Computed values

DFT (r2SCAN) run on amorphous oxide with a metal composition of In:Ga:Zn = 4:1:1, O atom (neighbours In at 2.05 Å (which has 5 O), In at 2.10 Å (6 O), In at 2.11 Å (5 O); 2.69 Å from the defect) at interstitial H (charge -1; as H on metal; nearest metals In at 1.8 Å, In at 2.1 Å, Zn at 3.0 Å, In at 3.1 Å and In at 3.4 Å) (remark: such values missed their lab check; a learned potential made the glass; usually not the lowest form at this charge) finished: quadrupole coupling C_Q of ¹⁷O = 5.15 MHz, field-gradient asymmetry η = 0.71
LAK on r2SCAN geometries run on amorphous indium gallium oxide with an atomic In:Ga ratio of 1:5, O atom (bonded to 1 In and 2 Ga; 2.75 Å from the defect) at interstitial H (charge +1; as a hydroxyl; nearest metals Ga at 2.2 Å, Ga at 2.5 Å, In at 2.6 Å, Ga at 2.8 Å and Ga at 3.0 Å) (remark: such values missed their lab check; a learned potential made the glass) finished: quadrupole coupling C_Q of ¹⁷O = -1.51 MHz
DFT (r2SCAN) run on amorphous indium zinc oxide with an atomic In:Zn ratio of 1:1, O atom (bonded to 4 In; 2.46 Å from the defect) at an O vacancy with one H 3.4 Å away (charge -1; as H on metal; the missing O was bonded to 3 In and 1 Zn; the metals nearest to the vacant site are Zn at 1.6 Å, In at 1.9 Å, In at 1.9 Å, In at 2.8 Å and In at 3.4 Å) (remark: such values missed their lab check; a learned potential made the glass; it may ionize in a larger cell; metals trap two of the electrons, and in HSE06 such forms are almost never as stable as charge +1) finished: quadrupole coupling C_Q of ¹⁷O = 2.42 MHz, field-gradient asymmetry η = 0.53
HSE06 on r2SCAN geometries run on amorphous In-Ga-Zn oxide (In:Ga:Zn = 1:4:1), O atom (bonded to 2 Ga and 1 Zn; 3.71 Å from the defect) at interstitial H (charge +1; as a hydroxyl; nearest metals Ga at 2.4 Å, Ga at 2.4 Å, Ga at 2.8 Å, Zn at 3.0 Å and Ga at 3.1 Å) (remark: such values missed their lab check; a learned potential made the glass) finished: quadrupole coupling C_Q of ¹⁷O = 5.36 MHz
DFT (r2SCAN) run on amorphous In-Ga-Zn oxide (In:Ga:Zn = 10:1:1), O atom (bonded to 3 In and 1 Zn at 2.02 to 2.30 Å), defect-free, quenched sample 6 (remark: such values missed their lab check; a learned potential made the glass) finished: quadrupole coupling C_Q of ¹⁷O = 2.79 MHz, field-gradient asymmetry η = 0.63
LAK on r2SCAN geometries run on amorphous In-Ga-Zn oxide (In:Ga:Zn = 3:1:1), O atom (bonded to 2 In and 2 Zn; to 2 In and 1 Zn without the defect; 2.71 Å from the defect) at interstitial H (charge -1; as a hydroxyl; nearest metals Zn at 2.4 Å, In at 2.6 Å, Ga at 2.6 Å, In at 2.7 Å and In at 2.9 Å) (remark: such values missed their lab check; a learned potential made the glass; metals trap two of the electrons, and in HSE06 such forms are almost never as stable as charge +1; includes a lasting rearrangement of the glass) finished: quadrupole coupling C_Q of ¹⁷O = -1.96 MHz
LAK on r2SCAN geometries run on amorphous gallium zinc oxide with an atomic Ga:Zn ratio of 2:1, O atom (bonded to 2 Ga and 2 Zn; 3.70 Å from the defect) at interstitial H (charge +1; as a hydroxyl; nearest metals Ga at 2.3 Å, Zn at 2.4 Å, Ga at 2.5 Å, Ga at 2.5 Å and Zn at 2.6 Å) (remark: such values missed their lab check; a learned potential made the glass) finished: quadrupole coupling C_Q of ¹⁷O = 3.39 MHz
DFT (r2SCAN) run on amorphous In-Zn oxide (In:Zn = 2:1), O atom (bonded to 2 In and 2 Zn; 3.77 Å from the defect) at an O vacancy (charge 0; the missing O was bonded to 4 In; nearest metals In at 1.4 Å, In at 2.0 Å, In at 2.4 Å, In at 2.8 Å and Zn at 3.7 Å) (remark: such values missed their lab check; a learned potential made the glass) finished: quadrupole coupling C_Q of ¹⁷O = -1.89 MHz, field-gradient asymmetry η = 0.46